Calculated properties

* gaseous VCl3(NiPr2), name: trichloro(diisopropylamido)vanadium: ωB97X-D3(BJ) widest Cl–V–N angle 113 deg